DFT results

Calculations on an O atom (bonded to H and C, and to Zr of the surface; donating an H bond to O) of intact adsorbed acetylacetone (enol) on surface-hydroxylated m-ZrO2(-111) (4.5 OH_br/nm²) (adsorption density 0.75 nm⁻²) with r²SCAN on r²SCAN+rVV10 geometries (remark: at best metastable, as a reacted form is lower; a bond of the surface opens) yield a Bader effective charge of oxygen in the ground state of -1.27 e, a Bader atomic charge q(O) in the core-hole final state, hole charge counted of -0.76 e and an adsorbate Bader electron gain in the core-hole state (overstates charge transfer) of 0.19. Calculations on a surface O atom (bonded to 2 La, and to Hf of the adsorbate; 0.2 Å below the adsorbate-free surface's top heavy atom; one of 2 alike) beside the adsorbed product of the step O-H* + O-Hf(NMe2)3* → (O)2Hf(NMe2)2* + HNMe2 (earlier: Hf(NMe2)4 binds at O-H and loses NMe2 as HNMe2) on hexagonal La2O3(0001) hydroxylated to 10.0 OH groups/nm² (adsorption density 0.83 nm⁻²) with r²SCAN on r²SCAN+rVV10 geometries (remark: one of several forms of this termination; the surface is metastable, as it has a lower form; the product may have lower forms) yield a Bader effective charge of oxygen in the ground state of -1.31 e and a range of initial-state O 1s core-level shifts among like atoms (max − min) of 0.09 eV. With r²SCAN on r²SCAN+rVV10 geometries, we obtain for an O atom (in O3Ru; bonded to Ru, and to Si of the surface; accepting an H bond from O) of reacted RuO4 (split into O2Ru (on Si) and 2 × O (on Si)) on Si(100)-(2×1) with one OH and one H coadsorbed on each dimer in a non-alternating arrangement along the row (adsorption density 0.85 nm⁻²) (remark: other products may be lower) a Bader effective charge of oxygen in the ground state of -1.35 e. Calculations on a surface O atom (bonded to 2 Al, and to C of the adsorbate; 0.3 Å above the adsorbate-free surface's top heavy atom) beside intact adsorbed hexafluoroacetylacetone (enol) on clean α-Al2O3(0001) (adsorption density 0.73 nm⁻²) with r²SCAN on r²SCAN+rVV10 geometries (remark: at best metastable, as a reacted form is lower; a bond of the surface opens) yield a Bader effective charge of oxygen in the ground state of -1.36 e and a Bader atomic charge q(O) in the core-hole final state, hole charge counted of -0.81 e. With r²SCAN on r²SCAN+rVV10 geometries, we obtain for a surface O atom (bonded to H and 2 Zn; accepting an H bond from O; 1.8 Å below the surface's top heavy atom; one of 2 alike) of amorphous InGaZnO4 with 6.9 OH groups/nm² (remark: one small patch, and a learned potential made the glass; the surface is metastable, as it has a lower form) a Bader effective charge of oxygen in the ground state of -1.29 e and a Bader atomic charge q(O) in the core-hole final state, hole charge counted of -0.81 e. Calculations on an O atom (in C2CoNO3; bonded to C; one of 2 alike) of reacted Co(CO)3(NO) (split into C2CoNO3 (on Rh) and CO (on Rh)) on adsorbate-free Rh(111) (adsorption density 1.01 nm⁻²) with r²SCAN on r²SCAN+rVV10 geometries (remark: other products may be lower) yield a Bader effective charge of oxygen in the ground state of -1.12 e, a Bader atomic charge q(O) in the core-hole final state, hole charge counted of -0.73 e and an adsorbate Bader electron gain in the core-hole state (overstates charge transfer) of 0.89. Calculations on an O atom (in C2F3O2; bonded to C) of reacted CF3COOH (split into C2F3O2 (on Si) and H (on O)) on dehydrated amorphous SiO2 with strained, exposed Si sites and 1.4 free OH/nm² (adsorption density 0.69 nm⁻²) with r²SCAN on r²SCAN+rVV10 geometries (remark: one small patch, and a learned potential made the glass; the surface is metastable, as it has a lower form; other products may be lower) yield a Bader effective charge of oxygen in the ground state of -1.15 e, a Bader atomic charge q(O) in the core-hole final state, hole charge counted of -0.64 e and an adsorbate Bader electron gain in the core-hole state (overstates charge transfer) of 0.09. With r2SCAN, we obtain for interstitial oxygen at an intrinsic stacking fault on the (111) plane of Cu (space group Fm-3m) a Bader charge of O at the lowest-energy site in the fault of -1.16 e, a shortest interatomic distance from O at its lowest-energy position in the fault of 1.969 Å, a Bader charge on O in the bulk-like region far from the fault of -1.17 e, a nearest-neighbor distance of O far from the fault of 1.963 Å and a relaxation volume at a bulk-like site far from the fault plane of 11.6 Å³.